Simulation summary

reaction Hf(N(CH3)2)CpN* → Hf(N(CH3)2)(Cp)* + N* on Hf/N-terminated HfN(100); harmonic transition-state theory on rev-vdW-DF2 (remark: this method missed its lab check on barriers); lg(k_fwd/s⁻¹) at 200 °C -15.0; lg(k_fwd/s⁻¹) at 300 °C -10.1; lg(k_fwd/s⁻¹) at 400 °C -6.7; log10 of the reverse reaction rate per site in s⁻¹ at unit coverages and 300 °C 9.6
reaction AlF* + H* → Al* + HF* on Al-terminated D023-ZrAl3(110); harmonic transition-state theory on r2SCAN+rVV10//rev-vdW-DF2 (remark: the same calculation in rev-vdW-DF2 missed its lab check on barriers; a lower path, on which other bonds change too, may exist); log10(kf/s⁻¹) at 200 °C, per site at unit coverages -10.6; log10(kf/s⁻¹) at 300 °C, per site at unit coverages -6.4; log10(kf/s⁻¹) at 400 °C, per site at unit coverages -3.5; log10 of the reverse reaction rate per site in s⁻¹ at unit coverages and 300 °C 8.9
the reaction Ir(acac)3* → Ir(acac)2* + acac* on Ir(211) precovered with 4.4 Al per nm², 1.82 nm² cell, acac: acetylacetonate; harmonic transition-state theory on optB88-vdW//rev-vdW-DF2 (remark: the same calculation in rev-vdW-DF2 missed its lab check on clean surfaces' barriers; DFT didn't follow the whole path; may be too fast, as any rise to the separated fragments isn't counted); lg(k_fwd/s⁻¹) at 200 °C 6.2; lg(k_fwd/s⁻¹) at 300 °C 7.9; lg(k_fwd/s⁻¹) at 400 °C 9.1; log10 of the reaction probability per incident gas molecule at 300 °C 0.0
reaction MoF6* + Zn* → MoF5* + ZnF* on Mo(110) precovered with 14.3 Zn per nm², slab area 1.12 × 10⁻¹⁴ cm² per cell; harmonic transition-state theory on r2SCAN+rVV10//rev-vdW-DF2 (remark: the same calculation in rev-vdW-DF2 missed its lab check on clean surfaces' barriers; the barrier may be too low, as DFT didn't follow the whole path; DFT didn't follow the whole path; may be too fast, as any rise to the separated fragments isn't counted); log10(kf/s⁻¹) at 200 °C, per site at unit coverages 11.2; log10(kf/s⁻¹) at 300 °C, per site at unit coverages 11.3; log10(kf/s⁻¹) at 400 °C, per site at unit coverages 11.3
the reaction Ta(CH3O)4(NH3)* → Ta(CH3O)4(NH2)* + H* on N-terminated ε-TaN(10-11); harmonic transition-state theory on optB88-vdW//rev-vdW-DF2 (remark: the same calculation in rev-vdW-DF2 missed its lab check on barriers); lg(k_fwd/s⁻¹) at 200 °C 4.1; lg(k_fwd/s⁻¹) at 300 °C 5.7; lg(k_fwd/s⁻¹) at 400 °C 6.8
dissociation of adsorbed CH3CHNH into adsorbed CH3CNH and H on Pt(111); harmonic transition-state theory on RPBE//rev-vdW-DF2; lg(k_fwd/s⁻¹) at 200 °C 9.2; lg(k_fwd/s⁻¹) at 300 °C 10.1; lg(k_fwd/s⁻¹) at 400 °C 10.7; log10 of the reverse reaction rate per site in s⁻¹ at unit coverages and 300 °C 3.4; log10 of the reaction probability per incident gas molecule at 300 °C -6.0
SiFI* → SiI* + F* on the Si-terminated Mo5Si3(110) surface; harmonic transition-state theory on rev-vdW-DF2 (remark: this method missed its lab check on barriers); lg(k_fwd/s⁻¹) at 200 °C 3.7; lg(k_fwd/s⁻¹) at 300 °C 5.2; lg(k_fwd/s⁻¹) at 400 °C 6.3; log10 of the reverse reaction rate per site in s⁻¹ at unit coverages and 300 °C 8.0
the reaction SiCl3N(CH3)2* → SiCl2N(CH3)2* + Cl* on Si-terminated HfSi(210) (axes b < c < a); harmonic transition-state theory on r2SCAN+rVV10//rev-vdW-DF2 (remark: the same calculation in rev-vdW-DF2 missed its lab check on barriers); lg(k_fwd/s⁻¹) at 200 °C 10.4; lg(k_fwd/s⁻¹) at 300 °C 10.7; lg(k_fwd/s⁻¹) at 400 °C 10.9; log10 of the reverse reaction rate per site in s⁻¹ at unit coverages and 300 °C -6.4; log10 of the reaction probability per incident gas molecule at 300 °C -0.2
CH3CHNCH3(ads) → CH3CNCH3(ads) + H(ads) on Al/Cu-terminated θ-CuAl2(101); harmonic transition-state theory on optB88-vdW//rev-vdW-DF2 (remark: the same calculation in rev-vdW-DF2 missed its lab check on barriers); lg(k_fwd/s⁻¹) at 200 °C 5.3; lg(k_fwd/s⁻¹) at 300 °C 6.8; lg(k_fwd/s⁻¹) at 400 °C 7.9; log10 of the reverse reaction rate per site in s⁻¹ at unit coverages and 300 °C 6.7; log10 of the reaction probability per incident gas molecule at 300 °C -0.1
Co(CO)4* → Co(CO)3* + CO* step on Si-terminated CoSi2(111) already holding 5.4 CH3* per nm², slab area 1.12 × 10⁻¹⁴ cm² per cell; harmonic transition-state theory on RPBE//rev-vdW-DF2 (remark: the surface itself rearranges; only an estimate, as no saddle converged; may be too fast, as any rise to the separated fragments isn't counted); lg(k_fwd/s⁻¹) at 200 °C 9.1; lg(k_fwd/s⁻¹) at 300 °C 9.8; lg(k_fwd/s⁻¹) at 400 °C 10.3
reaction Ru(dmbd)(CO)2* → Ru(dmbd)(CO)* + CO* on Al/Ru-terminated RuAl(110), dmbd: 2,3-dimethylbutadiene; harmonic transition-state theory on rev-vdW-DF2 (remark: this method missed its lab check on barriers); lg(k_fwd/s⁻¹) at 200 °C 10.5; lg(k_fwd/s⁻¹) at 300 °C 11.0; lg(k_fwd/s⁻¹) at 400 °C 11.4; log10 of the reverse reaction rate per site in s⁻¹ at unit coverages and 300 °C 7.3
reaction AlH2(acac)* → AlH(acac)* + H* on Al/Cu-terminated η2-CuAl(001) (axes b < c < a), acac: acetylacetonate; harmonic transition-state theory on rev-vdW-DF2 (remark: this method missed its lab check on barriers); lg(k_fwd/s⁻¹) at 200 °C 7.5; lg(k_fwd/s⁻¹) at 300 °C 8.5; lg(k_fwd/s⁻¹) at 400 °C 9.2; log10 of the reverse reaction rate per site in s⁻¹ at unit coverages and 300 °C 8.7; log10 of the reaction probability per incident gas molecule at 300 °C 0.0
the reaction SiI2N(C(CH3)(NCH(CH3)2))(CH(CH3)2)* → SiIN(C(CH3)(NCH(CH3)2))(CH(CH3)2)* + I* on Co/Si-terminated CoSi(100); harmonic transition-state theory on RPBE//rev-vdW-DF2 (remark: close to its periodic image, so may depend on the cell's size); lg(k_fwd/s⁻¹) at 200 °C 10.9; lg(k_fwd/s⁻¹) at 300 °C 11.2; lg(k_fwd/s⁻¹) at 400 °C 11.4; log10 of the reverse reaction rate per site in s⁻¹ at unit coverages and 300 °C 3.2
reaction Mo((CH3)3CN)2(N(CH3)2)2* → Mo(CH3C(CH2)(CH3)N)((CH3)3CN)(N(CH3)2)2* + H* on Si-terminated tetragonal MoSi2(112) precovered with 4.8 CH3 per nm², slab area 1.65 × 10⁻¹⁴ cm² per cell; harmonic transition-state theory on rev-vdW-DF2 (remark: this method missed its lab check on clean surfaces' barriers; the surface itself rearranges; the layer rearranges into a higher form than its reference, and a lower one may exist; may be too fast, as any rise to the separated fragments isn't counted); lg(k_fwd/s⁻¹) at 200 °C -19.1; lg(k_fwd/s⁻¹) at 300 °C -14.5; lg(k_fwd/s⁻¹) at 400 °C -11.3; common logarithm of the reaction probability per surface collision from the gas phase at 300 °C, layer blocking not included -28.7
elementary step SiH2Cl2* → SiHCl2* + H* on the F-precovered (5.1 per nm²) Si-terminated IrSi(011) surface, axes b < a < c, slab area 1.57 × 10⁻¹⁴ cm² per cell; harmonic transition-state theory on r2SCAN+rVV10//rev-vdW-DF2 (remark: the same calculation in rev-vdW-DF2 missed its lab check on clean surfaces' barriers; it may split as it lands); lg(k_fwd/s⁻¹) at 200 °C 11.4; lg(k_fwd/s⁻¹) at 300 °C 11.5; lg(k_fwd/s⁻¹) at 400 °C 11.6
the reaction SiH3CH3* → CH3* + SiH3* on Si-terminated NiSi2(111) precovered with 5.2 CH2CHCH2 per nm², 1.15 nm² cell; harmonic transition-state theory on RPBE//rev-vdW-DF2 (remark: the surface itself rearranges; the layer has a lower arrangement that the search missed; the barrier may be too high, as the path starts above the reactants' lowest state; the layer rearranges into a higher form than its reference, and a lower one may exist; the search may have missed a lower arrangement of the layer; the reactant is unbound in this method, so this means little); lg(k_fwd/s⁻¹) at 200 °C -33.2; lg(k_fwd/s⁻¹) at 300 °C -25.6; lg(k_fwd/s⁻¹) at 400 °C -20.2
CH2CH2N(CH2)CH2* → CH2CHN(CH2)CH2* + H* on the Al-terminated Ni2Al3(10-11) surface; harmonic transition-state theory on r2SCAN+rVV10//rev-vdW-DF2 (remark: the same calculation in rev-vdW-DF2 missed its lab check on barriers); lg(k_fwd/s⁻¹) at 200 °C 3.5; lg(k_fwd/s⁻¹) at 300 °C 5.2; lg(k_fwd/s⁻¹) at 400 °C 6.4; log10 of the reverse reaction rate per site in s⁻¹ at unit coverages and 300 °C 4.5
splitting of surface-bound SiH3Cl into adsorbed SiH2Cl and one hydrogen adatom on the silicon-terminated (10-12) face of TaSi2 precovered with 9.2 chlorine atoms per square nanometer, slab area 1.53 × 10⁻¹⁴ cm² per cell; harmonic transition-state theory on rev-vdW-DF2 (remark: this method missed its lab check on clean surfaces' barriers; the surface itself rearranges; the layer rearranges into a lower form than its reference; the layer has a lower arrangement that the search missed; the barrier may be too high, as the path starts above the reactants' lowest state; counts from the reactant's rearranged layer; the top may be too high, as its layer is in a higher form than the reactant's; may include a further rebuilding of the surface; the layer is metastable); lg(k_fwd/s⁻¹) at 200 °C -5.1; lg(k_fwd/s⁻¹) at 300 °C -2.2; lg(k_fwd/s⁻¹) at 400 °C -0.2
loss of H from Si3H8* giving SiH3SiHSiH3* + H* on Si-terminated MnP-type RhSi(011), axes b < a < c, pre-dosed with 12.6 Si per nm², slab area 1.58 × 10⁻¹⁴ cm² per cell; harmonic transition-state theory on rev-vdW-DF2 (remark: this method missed its lab check on clean surfaces' barriers; the search may have missed a lower arrangement of the layer); lg(k_fwd/s⁻¹) at 200 °C 9.9; lg(k_fwd/s⁻¹) at 300 °C 10.2; lg(k_fwd/s⁻¹) at 400 °C 10.5; log10 of the reverse reaction rate per site in s⁻¹ at unit coverages and 300 °C 3.7; log10 of the reaction probability per incident gas molecule at 300 °C -1.4
the reaction Ru(dmbd)(CO)3* + O* → Ru(CH3C(CH)C(CH2)CH3)(CO)3* + OH* on Ru(10-15), dmbd: 2,3-dimethylbutadiene; harmonic transition-state theory on RPBE//rev-vdW-DF2 (remark: the barrier may be far too high, as the path may not begin at the reactant's lowest pose); log10(kf/s⁻¹) at 200 °C, per site at unit coverages -3.3; log10(kf/s⁻¹) at 300 °C, per site at unit coverages -0.4; log10(kf/s⁻¹) at 400 °C, per site at unit coverages 1.7; log10 of the reverse reaction rate per site in s⁻¹ at unit coverages and 300 °C -7.0
acac* + H2O* → Hacac* + OH* on Rh(100), Hacac: acetylacetone (enol), acac: acetylacetonate; harmonic transition-state theory on r2SCAN+rVV10//rev-vdW-DF2 (remark: the same calculation in rev-vdW-DF2 missed its lab check on barriers); log10(kf/s⁻¹) at 200 °C, per site at unit coverages 10.9; log10(kf/s⁻¹) at 300 °C, per site at unit coverages 10.8; log10(kf/s⁻¹) at 400 °C, per site at unit coverages 10.7; log10 of the reverse reaction rate per site in s⁻¹ at unit coverages and 300 °C 9.3
reaction SiClN(C(CH3)(NCH3))(CH3)* → Me-amd* + SiCl* on Sc/Si-terminated ScSi(010) (axes c < a < b), Me-amd: N,N'-dimethylacetamidinate; harmonic transition-state theory on r2SCAN+rVV10//rev-vdW-DF2 (remark: the same calculation in rev-vdW-DF2 missed its lab check on barriers; the barrier may be far too high, as the path may not begin at the reactant's lowest pose); lg(k_fwd/s⁻¹) at 200 °C 6.6; lg(k_fwd/s⁻¹) at 300 °C 7.8
SiH3N(CH3)2* → N(CH3)2* + SiH3* on the (111) face of NiSi, Ni/Si-terminated, with 1.9 acac nm⁻² preadsorbed, 1.54 nm² cell, acac: acetylacetonate; harmonic transition-state theory on rev-vdW-DF2 (remark: this method missed its lab check on clean surfaces' barriers; an adsorbed state may be short-lived; no saddle, and the path may rise further; may be too fast, as any rise to the separated fragments isn't counted); lg(k_fwd/s⁻¹) at 200 °C 5.2; lg(k_fwd/s⁻¹) at 300 °C 6.1; lg(k_fwd/s⁻¹) at 400 °C 6.8
dissociation of adsorbed Al(CH3)2Cp into adsorbed Al(CH3)Cp and adsorbed CH3 on Al/Rh-terminated RhAl(110); harmonic transition-state theory on rev-vdW-DF2 (remark: this method missed its lab check on barriers; an adsorbate's ring lies on the surface, and has nearly left its metal); lg(k_fwd/s⁻¹) at 200 °C 11.6; lg(k_fwd/s⁻¹) at 300 °C 11.8; lg(k_fwd/s⁻¹) at 400 °C 12.0; log10 of the reverse reaction rate per site in s⁻¹ at unit coverages and 300 °C 9.5
HCN* → CN* + H* on Al-precovered Al/Co-terminated CoAl(110) (14.3 Al/nm²), slab area 0.91 × 10⁻¹⁴ cm² per cell; harmonic transition-state theory on r2SCAN+rVV10//rev-vdW-DF2 (remark: the same calculation in rev-vdW-DF2 missed its lab check on clean surfaces' barriers; the slab's lower magnetic state isn't used); lg(k_fwd/s⁻¹) at 200 °C 0.5; lg(k_fwd/s⁻¹) at 300 °C 2.9; lg(k_fwd/s⁻¹) at 400 °C 4.6; log10 of the reverse reaction rate per site in s⁻¹ at unit coverages and 300 °C -0.1; log10 of the reaction probability per incident gas molecule at 300 °C -0.3
ScBr3* → ScBr2* + Br* on Al-precovered Al/Sc-terminated Al3Sc(111) (16.4 Al/nm²), slab area 1.16 × 10⁻¹⁴ cm² per cell; harmonic transition-state theory on rev-vdW-DF2 (remark: this method missed its lab check on clean surfaces' barriers; the surface itself rearranges; the barrier may be too high, as the path starts above the reactants' lowest state; may be too fast, as any rise to the separated fragments isn't counted); lg(k_fwd/s⁻¹) at 200 °C 1.6; lg(k_fwd/s⁻¹) at 300 °C 3.6; lg(k_fwd/s⁻¹) at 400 °C 4.9
HCHO* → HCO* + H* on the Al-terminated NiAl(100) surface; harmonic transition-state theory on RPBE//rev-vdW-DF2; lg(k_fwd/s⁻¹) at 200 °C 6.6; lg(k_fwd/s⁻¹) at 300 °C 7.8; lg(k_fwd/s⁻¹) at 400 °C 8.6; log10 of the reverse reaction rate per site in s⁻¹ at unit coverages and 300 °C 4.6; log10 of the reaction probability per incident gas molecule at 300 °C 0.0
Langmuir–Hinshelwood step NbF5* + Si* → NbF4* + SiF* on Si-precovered (13.7 Si per nm²), Si-terminated NbSi2(10-12), slab area 1.53 × 10⁻¹⁴ cm² per cell; harmonic transition-state theory on RPBE//rev-vdW-DF2 (remark: a ligand has nearly left the adsorbed molecule; the surface itself rearranges; the layer has a lower arrangement that the search missed; may be too fast, as any rise to the separated fragments isn't counted); log10(kf/s⁻¹) at 200 °C, per site at unit coverages 6.5; log10(kf/s⁻¹) at 300 °C, per site at unit coverages 7.7; log10(kf/s⁻¹) at 400 °C, per site at unit coverages 8.5
decomposition of RuCl2(CO)3* to RuCl(CO)3* + Cl* on Ru/Si-terminated RuSi(110) in the CsCl structure type, preloaded with 10.3 H/nm², slab area 0.97 × 10⁻¹⁴ cm² per cell; harmonic transition-state theory on RPBE//rev-vdW-DF2 (remark: may be too fast, as any rise to the separated fragments isn't counted); lg(k_fwd/s⁻¹) at 200 °C 11.2; lg(k_fwd/s⁻¹) at 300 °C 11.5; lg(k_fwd/s⁻¹) at 400 °C 11.8; common logarithm of the reaction probability per surface collision from the gas phase at 300 °C, layer blocking not included -6.9
reaction Ti(N(CH3)2)2Cl2* → Ti(N(CH3)2)Cl2* + N(CH3)2* on Si-terminated C54-TiSi2(111) precovered with 7.3 CH3 per nm², slab area 1.36 × 10⁻¹⁴ cm² per cell; harmonic transition-state theory on rev-vdW-DF2 (remark: this method missed its lab check on clean surfaces' barriers; the surface itself rearranges; the layer rearranges into a lower form than its reference; an adsorbed state may be short-lived; the layer has a lower arrangement that the search missed; counts from the reactant's rearranged layer; the top may be too high, as its layer is in a higher form than the reactant's; may include a further rebuilding of the surface; a lower path, on which other bonds change too, may exist; may be too fast, as any rise to the separated fragments isn't counted); lg(k_fwd/s⁻¹) at 200 °C -25.2; lg(k_fwd/s⁻¹) at 300 °C -19.2; lg(k_fwd/s⁻¹) at 400 °C -14.9
the reaction TiCpCl3* → TiCl3* + (Cp)* on Al-terminated Al3Ti(110) precovered with 2.9 CH3CH(CH2)CH3 per nm², 1.4 nm² cell; harmonic transition-state theory on optB88-vdW//rev-vdW-DF2 (remark: the same calculation in rev-vdW-DF2 missed its lab check on clean surfaces' barriers; the program warned about an electronic state; the barrier may be too high, as the path starts above the reactants' lowest state; the layer rearranges into a higher form than its reference, and a lower one may exist; the search may have missed a lower arrangement of the layer; may be too fast, as any rise to the separated fragments isn't counted); lg(k_fwd/s⁻¹) at 200 °C -6.7; lg(k_fwd/s⁻¹) at 300 °C -3.4; lg(k_fwd/s⁻¹) at 400 °C -1.1